beta-MoSi2 [P6222], As on Si's site, in the growth that favours it most by r²SCAN with HSE06 band edges => formation energy with Fermi level in mid gap 1.39 eV